Calculated properties

With GGA-PBEsol, we obtain for AlPS₂ in P2/c a ⟨d⟩ from the P site to its 2 NNs of 2.374 Å. With HSE06 hybrid DFT, we obtain for CsRbAgP in P21/m a ⟨d⟩ from the P site to its 2 NNs of 2.454 Å. With r2SCAN meta-GGA, we obtain for AsBaP in P2₁/m a ⟨d⟩ from the P site to its 2 NNs of 2.309 Å. With r²SCAN+D3(BJ), we obtain for C₅H₃Cl₂HgI₂P in C2/c a ⟨d⟩ from the P site to its 2 NNs of 1.718 Å.